{"formula": "surface reaction Al(C2H5)Cl_ads → Al(C2H5)_ads + Cl_ads on NiAl(110), Al/Ni termination", "xc": "harmonic transition-state theory on RPBE//rev-vdW-DF2", "remark": "no saddle was found on the path", "log10 of the rate constant of the forward reaction in s⁻¹ at 200 °C": 8.3, "log10 of the rate constant of the forward reaction in s⁻¹ at 300 °C": 9.2, "log10 of the rate constant of the forward reaction in s⁻¹ at 400 °C": 9.9}
{"formula": "pristine Ta(110)", "case": "ordered monolayer of the phosphonic acid C12H27O3P (R-PO(OH)2 → RPO3H* + ½ H2, R = dodecyl), 3.72 molecules per square nanometre, with 2 in the computational cell", "xc": "rev-vdW-DF2", "remark": "this kind of calculation missed its lab check", "SAM thickness (uncoated surface's top atom to molecules' top atom, H atoms excluded) [Å]": 13.4}
{"formula": "(101) surface of α-cristobalite SiO2 with 4.9 Q³ silanols/nm²", "case": "band of the O-H stretch of OH bonded to Hf and Si (one mode per cell) at the reacting site before the step Hf-O-H* + SiCl4 → Hf-O-SiCl3* + HCl (earlier: HfCl4 binds at O-H and loses Cl as HCl, then H2O replaces the grafted group's Cl with OH, releasing HCl (three times)), in-plane cell area of 1.6 nm²", "xc": "rev-vdW-DF2", "remark": "such values missed their lab check in r2SCAN+rVV10", "wave number (harmonic) [cm^-1]": 3574}
{"formula": "gas-phase reaction NbI → Nb + I", "xc": "PBE0-D3(BJ)", "Nb-L bond length in the reactant (L = leaving ligand, bound through I) [Å]": 2.643, "total WMBO to the leaving ligand": 1.12, "relaxed force constant of the cleaved bond, before cleavage [N/m]": 157, "q_Bader(leaving ligand) in the reactant [e]": -0.55, "non-ZPE-corrected dissociation energy to fragments in their unrelaxed geometries [kJ/mol]": 330}
{"formula": "SiH3(NiPr2) adsorbate on a clean amorphous InGaZnO4 substrate", "case": "0.86 intact molecules per nm²", "xc": "r2SCAN+rVV10", "remark": "partly dissociated, with a bond stretched by over 18%; one small patch, and a learned potential made the glass; at best metastable, as a reacted form is lower in r2SCAN+rVV10; a bond of the surface opens", "E_def,surf [eV]": 2.05, "deformation energy of the adsorbate [eV]": 3.79, "ΔE_int of the deformed adsorbate and slab [eV]": -7.62, "non-local dispersion part of the adsorption energy [eV]": -0.50}
{"formula": "the gas-phase dissociative electron attachment e⁻ + GaH(OMe) → Ga(OMe) + H⁻", "xc": "r2SCAN-D4//ωB97X-D3(BJ)", "remark": "not checked against measurements", "thermochemical threshold at 0 K [eV]": 0.51}
{"formula": "ZnSe (zinc(II) selenide)", "sg": "F-43m", "case": "APB on (110), laterally shifted from the ideal geometry, 3% out-of-plane compression, constant-stress work term included, 30 Å between periodic faults", "xc": "r2SCAN meta-GGA", "remark": "not checked against measurements", "theoretical band-gap shrinkage [eV]": 0.973, "valence band maximum relative to that of the perfect crystal [eV]": 0.623, "CBM shift relative to the perfect crystal [eV]": -0.350}
{"formula": "nickel zinc germanide Ni2ZnGe", "sg": "Fm-3m", "xc": "r2SCAN meta-GGA", "remark": "not checked against measurements", "AFS (sum of spin-up and spin-down) [Å⁻²]": 42.6, "⟨vF⟩ [×10⁵ m/s]": 7.10, "electronic density of states at the Fermi energy, N(EF) [states/(eV atom)]": 0.440}
{"formula": "amorphous In-Ga-Zn oxide (In:Ga:Zn = 3:1:2)", "case": "In atom (bonded to 6 O; 3.92 Å from the defect) at an O vacancy holding two H (charge 0; as two H on metals; the missing O was bonded to 2 In, 1 Ga and 1 Zn; nearest metals In at 2.1 Å, In at 2.1 Å, Ga at 2.3 Å, Zn at 2.8 Å and Ga at 3.3 Å)", "xc": "LAK on r2SCAN geometries", "remark": "such values missed their lab check, which had only other elements; a learned potential made the glass; includes a lasting rearrangement of the glass", "C_Q (e²qQ/h) of ¹¹⁵In [MHz]": 246}
{"formula": "pristine Ru(0001)", "case": "C atom (in C14H16Ru; bonded to H, 2 C and Ru; one of 5 alike) of reacted Ru(EtCp)2 (split into C14H16Ru (on Ru) and 2 × H (on Ru)), at a coverage of 0.99/nm²", "xc": "RPBE ΔSCF on r2SCAN+rVV10 geometries", "remark": "not checked against measurements; other products may be lower", "EB(C 1s) + Φ(adsorbate-free surface) − EB(C 1s of C bonded to H, 2 C and Ru in gaseous Ru(EtCp)2, heavy neighbors at 1.43, 1.43 and 2.18 Å) [eV]": -0.50}
{"formula": "gas-phase dissociation Me-amd⁻ → CH3NC(CH3)N⁻ + CH3", "case": "parent molecule: the neutral radical of the N,N'-dimethylacetamidinato ligand", "xc": "ωB97M-V//ωB97X-D3(BJ)", "remark": "not checked against measurements", "ΔE_diss(0 K) [eV]": 3.08}
{"formula": "free pair of neutral fluorine and magnesium atoms", "case": "spin treatment: unrestricted, state: lowest found", "xc": "scalar-relativistic r2SCAN", "remark": "the basis may hold a barely bound electron too tightly", "S² expectation value at an internuclear distance of 0.125 Å": 0.76}
{"formula": "AlN (aluminium nitride)", "case": "B_i", "xc": "HSE06 hybrid DFT", "remark": "a lower state may be missing; the host's gap may be too narrow; this method missed its lab check", "trap level Et − Ev (0/1-) [eV]": 4.40, "trap depth Ec − Et (0/1-) [eV]": 1.19, "trap level Et − Ev (1-/2-) [eV]": 4.95, "trap depth Ec − Et (1-/2-) [eV]": 0.64, "trap level Et − Ev (2-/3-) [eV]": 5.29, "trap depth Ec − Et (2-/3-) [eV]": 0.30}
{"formula": "bare Pt(111) surface", "case": "acetic acid adsorbed, A = 1.07 nm² per cell", "xc": "RPBE//r2SCAN+rVV10", "remark": "not checked against measurements; its electronic state is in doubt", "molecular adsorption energy (negative if bound) [eV]": 0.07}
{"formula": "clean (100) surface of cubic TaN after uptake of 20.8 Cl atoms/nm²", "case": "surface area of 0.77 nm² per cell", "xc": "r2SCAN+rVV10", "remark": "a rebuilt layer, which a real surface needn't reach; from a provisional projection; r2SCAN+rVV10's magnetism here may be an artefact; the slab may be too thin; the starting surface has a lower form", "mean ICOHP of the intact Ta–N back bonds before modification, for surface Ta bonded to 1 Cl of the added atoms [eV]": -3.91, "mean ICOHP of the intact Ta–N back bonds after modification, for surface Ta bonded to 1 added Cl [eV]": -4.04}
{"formula": "proton bound to O at the 180° domain wall on (11-20) in R3c LiNbO3", "case": "Y wall, defect charge +1, fractional position (0.25, 0.625, 0.875) in the non-polar parent's rhombohedral cell, areal density one defect per 82 Å²", "xc": "LDA on r2SCAN+rVV10 geometries", "remark": "not checked against measurements; the defect changes its form as the wall passes; uncorrected for its images' field, which can attract the wall", "defect–domain-wall binding energy (positive = attractive) [eV]": 0.080, "absolute value of the defect energy difference between the two domains [eV]": 0.011}